DFT results

DFT-HSE06 gives the (101) surface of tetragonal BaLa₄ [I4/mmm] (3.7 Å thick) (remark: doubtful: it includes the strain energy of another functional's geometry) a surface energy per unit area of 0.67 J/m².
HISS gives the (100) surface of tetragonal europium dicarbide [I4/mmm] (3.8 Å thick) (remark: doubtful: it includes the strain energy of another functional's geometry) a surface energy per unit area of 0.69 J/m².
SOGGA gives the (112̄0) surface of trigonal AuAgCuIn [P3m1] (8.9 Å thick) (remark: doubtful: it includes the strain energy of another functional's geometry) a surface energy per unit area of 0.81 J/m².
DFT-PBEsol predicts that the (101̄0) surface of hexagonal TaReSi [P6̄2m] (5.9 Å thick) has a surface energy per unit area of 2.95 J/m².
DFT (LDA) predicts that the (001) surface of orthorhombic yttrium(III) telluride [Fddd] (12.9 Å thick) (remark: doubtful: it includes the strain energy of another functional's geometry) has a surface energy per unit area of 0.48 J/m².
DFT-PBEsol predicts that the (001) surface of tetragonal Ta₂Ru [I4/mmm] (4.8 Å thick) has a surface energy per unit area of 3.62 J/m².
PET-OMat-S (machine-learned potential) predicts that the (001) surface of monoclinic Pt₅B₂ [C2/c] (11.4 Å thick) has a surface energy per unit area of 1.48 J/m².
DFT-HSE06 predicts that the (11-20) surface of KZnP [P-6m2] (10.1 Å film) has a surface energy per unit area of 0.53 J/m².